Calculated properties

CsLiMgS2 (space group C2/m), neutral Mg vacancy, 30-atom cell by r2SCAN+D4 -> net spin magnetisation per cell 2 μB, maximum atom-resolved spin moment 0.391 μB
1T-VTe₂ (space group No. 164), Ta substituting for vanadium, 1 out of 9 by HSE06+D3(BJ) (remark: doubtful) -> net spin magnetisation per cell 13.35 μB
Ba3MnSn2O9 (space group P-3m1), Nb substituting for Sn, 1 in 4 by SOGGA -> net spin magnetisation per cell 7.002 μB, maximum atom-resolved spin moment 3.179 μB
FeAl (space group Pm-3m), Hf substituting for Fe, 1 in 16 by PBEsol (remark: doubtful) -> net spin magnetisation per cell 7.589 μB
Sr₂SnO₄ (space group No. 138), Ru substituting for Sr, 1 out of 8 by r2SCAN -> net spin magnetisation per cell 3.995 μB, maximum atom-resolved spin moment 3.161 μB
In3Ga5Se4S4 (space group P3m1), Br substituting for Se (site 2 of 4), 1 in 12 by r2SCAN+D3(BJ) -> net spin magnetisation per cell 1 μB, maximum atom-resolved spin moment 0.153 μB
BaIn2S2Se2 (space group Cccm), N substituting for S, 1 in 8 by r2SCAN+D3(BJ)-ATM -> net spin magnetisation per cell 1 μB, maximum atom-resolved spin moment 0.763 μB
wurtzite InN (space group No. 186), Mn substituting for In, dopant: Mn, 12.5% by HSEsol -> net spin magnetisation per cell 4 μB
Ga₃Al₄P₆As (space group No. 160), Ge substituting for Ga (next to 4 P), 1 out of 9 by r2SCAN (remark: doubtful) -> net spin magnetisation per cell 0.374 μB, maximum atom-resolved spin moment 0.054 μB
Al₇P₆As (space group No. 160), neutral P monovacancy (site 5 of 6), 56-atom simulation cell by r2SCAN (remark: doubtful: the moment doesn't fit the electron count, so bands are partly filled on this k-mesh) -> net spin magnetisation per cell 0.778 μB, maximum atom-resolved spin moment 0.074 μB
Mg₃Cd₂ZnS₆ (space group No. 156), Al substituting for Zn, 1 out of 4 by HSE06 (remark: doubtful) -> net spin magnetisation per cell 0.000 μB, maximum atom-resolved spin moment 0.000 μB
La₃NiInSbS₆ (space group No. 1), intermediate pair by r2SCAN+rVV10 (remark: not the ground state) -> net spin magnetisation per cell 4 μB, maximum atom-resolved spin moment 1.353 μB
Ca4Ir (space group Pm-3m), Fe substituting for Ir, 1 in 8 by r2SCAN (remark: doubtful) -> net spin magnetisation per cell 4.638 μB
Ni (space group Fm-3m), Sc substituting for Ni, 1 in 27 by PBEsol (remark: doubtful) -> net spin magnetisation per cell 13.49 μB
Ta₂RuFe₃ (space group No. 194), neutral Ta-on-Ru antisite defect, 36-atom simulation cell by r2SCAN+rVV10 (remark: doubtful) -> net spin magnetisation per cell 41.27 μB
KRuTeO₆ (space group No. 149), neutral interstitial Ru, 27-atom simulation cell by r2SCAN+D3(BJ) (remark: not the ground state) -> net spin magnetisation per cell 7 μB, maximum atom-resolved spin moment 1.270 μB